DFT results

A Si atom (bonded to 3 Si at 2.37 to 2.42 Å; 1.9 Å from the defect's centre; 3.9 Å into the Si from the interface) at a Si vacancy (charge +1; spin moment 1 μB; 4.8 Å into the Si from the interface) in a stack of SiO2 on Si(001) (model 3) was studied in PBEsol ΔSCF on HSE06 geometries (remark: atoms' shifts narrowly missed their lab check; one small model of the interface; the mean of any spin-split line; the frozen core made Si's shifts 12% too large in test molecules), where its core-level Si 2p binding-energy shift (relative to the same atom without the defect) equals 0.57 eV.